DFT results

Crystal	Case	Method	Remark	Result
isolated neutral Na–Sb atom pair	lowest electronic state found, relative to the separated-atom limit	scalar-relativistic CCSD(T)	not checked against measurements	interaction energy at a separation of 1.8 Å 5.141 eV; interaction energy at a separation of 2 Å 2.385 eV; interaction energy at a separation of 2.2 Å 0.583 eV; interaction energy at a separation of 2.4 Å -0.409 eV; interaction energy at a separation of 2.6 Å -0.894 eV
isolated neutral C–Al atom pair	lowest electronic state found, relative to the separated-atom limit	scalar-relativistic CCSD(T)	not checked against measurements	interaction energy at a separation of 0.7 Å 81.87 eV; interaction energy at a separation of 0.8 Å 53.12 eV; interaction energy at a separation of 0.9 Å 35.49 eV; interaction energy at a separation of 1 Å 23.55 eV; interaction energy at a separation of 1.1 Å 15.08 eV; interaction energy at a separation of 1.2 Å 9.179 eV
isolated neutral Co–In atom pair	lowest electronic state found, relative to the separated-atom limit	scalar-relativistic MP2	not checked against measurements	interaction energy at a separation of 0.8 Å 372.0 eV; interaction energy at a separation of 0.9 Å 235.8 eV; interaction energy at a separation of 1 Å 151.4 eV; interaction energy at a separation of 1.1 Å 97.55 eV; interaction energy at a separation of 1.3 Å 39.57 eV; interaction energy at a separation of 2 Å -0.298 eV
isolated neutral Mg–Br atom pair	lowest electronic state found, relative to the separated-atom limit	scalar-relativistic CCSD(T)	not checked against measurements	interaction energy at a separation of 0.5 Å 869.0 eV; interaction energy at a separation of 0.7 Å 295.9 eV; interaction energy at a separation of 0.8 Å 179.0 eV; interaction energy at a separation of 0.9 Å 114.0 eV; interaction energy at a separation of 1 Å 76.00 eV; interaction energy at a separation of 1.1 Å 52.23 eV